Calculated properties

[B2GP-PLYP-D3(BJ)//ωB97X-D3(BJ)] gas-phase dissociative electron attachment e⁻ + MnMe(CO)4 → Mn(CO)4⁻ + CH3 (remark: not checked against measurements): E_th (thermochemical, 0 K) = -1.00 eV
[ωB97M-V//ωB97X-D3(BJ)] the product complex of the gas-phase ligand exchange Nb(CH3O)5 + SiH2Cl2 → Nb(CH3O)4Cl + SiH2ClOCH3, singlet (remark: not checked against measurements): enthalpy change from the free reactants at 298 K = -122.6 kJ/mol
[DFT (LDA)] (110)-oriented rock-salt MgO/BeO superlattice, alternating 4 and 2 cation planes, zero stress (remark: not checked against measurements): energy ΔE relative to a phase-separated mixture of 0.667 MgO (B1) and 0.333 BeO (B4) = 212.0 meV per formula unit
[HSE06-D3(BJ)//r2SCAN+rVV10] amorphous SiO₂ slab terminated by 4.1 F per nm², reaction F* + MoCl5 → Cl* + MoFCl4, simulation cell cross-section 1.45 nm² (remark: r2SCAN+rVV10 missed its lab check on barriers; one patch of a glass that a learned potential made; the slab has a lower form): E_a from the adsorbed state = 1.34 eV, apparent activation energy relative to the separated reactants = 0.45 eV